First-principles data

| formula | system | method | remark | shortest bond length Al-Ru [Å] | longest bond length Al-Ru [Å] | shortest bond length Al-Al [Å] | longest bond length Al-Al [Å] | bond length Al-O (to the adsorbate) [Å] |
|---|---|---|---|---|---|---|---|---|
| pristine RuAl(110) | surface Al atom (bonded to 6 Ru and 2 Al, and to O of the adsorbate; level with the adsorbate-free surface's top heavy atom) beside reacted SOCl2 (split into OS (on Al and Ru) and 2 × Cl (on Al and Ru)), surface coverage 1.00 nm⁻² | r2SCAN+rVV10 | other products may be lower | 2.53 | 2.76 | 2.90 | 2.95 | 1.85 |